Calculations on NpWO6 [R-3] with r2SCAN+U (remark: without LO-TO splitting) yield an ω_max(Γ) of 943 cm⁻¹.